CsF8I (P4/nmm, tetragonal) | r²SCAN | size of the I NMR quadrupolar coupling C_Q 52.2 MHz | highest NQR transition frequency for I 15.7 MHz
CuScSe3Sn (P21/m, monoclinic) | r²SCAN | size of the Sc NMR quadrupolar coupling C_Q 6.04 MHz | highest NQR transition frequency for Sc 1.28 MHz | electric field gradient V_zz at Sn -3.14 ×10²¹ V/m² | Sn quadrupolar asymmetry parameter η_Q 0.88
AsAuKRb (Ama2, orthorhombic) | r2SCAN+rVV10 | size of the K NMR quadrupolar coupling C_Q 1.48 MHz | highest NQR transition frequency for K 0.802 MHz | electric field gradient V_zz at As -10.0 ×10²¹ V/m² | As quadrupolar asymmetry parameter η_Q 0.05 | size of the As NMR quadrupolar coupling C_Q 75.4 MHz | highest NQR transition frequency for As 37.7 MHz
Cl6HK2Sc (C2/m, monoclinic) | r2SCAN+rVV10 | size of the Sc NMR quadrupolar coupling C_Q 20.8 MHz | highest NQR transition frequency for Sc 4.07 MHz | electric field gradient V_zz at H 0.52 ×10²¹ V/m² | H quadrupolar asymmetry parameter η_Q 0.15 | size of the H NMR quadrupolar coupling C_Q 0.036 MHz | highest NQR transition frequency for H 0.028 MHz